Within HSE06+SOC, Ga2SiTe [I-42d, #122] is found to have an a-axis electrical conductivity per relaxation time σ/τ of the undoped material at 900 K of 0.0038 ×10¹⁸ per Ω m s and an intrinsic c-axis conductivity normalised by the relaxation time τ at 900 K of 0.0027 ×10¹⁸ per Ω m s. La2AgGaS5 (lanthanum silver gallium sulfide) [Cmc21, #36] was studied in r²SCAN+SOC (remark: The undoped crystal's own electrons and holes change the coefficient by 10 μV/K or more up to 10¹⁸ per cm³ at 900 K, and the second set's often at heavier doping and lower temperature too. Those values hang on the gap, and on giving electrons and holes the same relaxation time. r2SCAN usually makes a gap too narrow. HSE06 gives these bands a gap of 2.11 eV), where its σ/τ (undoped, 900 K) equals 0.0019 ×10¹⁸ per Ω m s. Within DFT-HSE06, the Dy-Cu-In compound DyCu4In [F-43m, #216] is found to have a σ/τ (undoped, 300 K) of 20 ×10¹⁸ per Ω m s, a σ/τ (undoped, 600 K) of 27 ×10¹⁸ per Ω m s and a σ/τ (undoped, 900 K) of 36 ×10¹⁸ per Ω m s. Within HSE06+SOC, LaTe2 (lanthanum telluride) [Pma2, #28] is found to have a σ/τ (undoped, 300 K) of 10 ×10¹⁸ per Ω m s, a σ/τ (undoped, 600 K) of 21 ×10¹⁸ per Ω m s and a σ/τ (undoped, 900 K) of 34 ×10¹⁸ per Ω m s.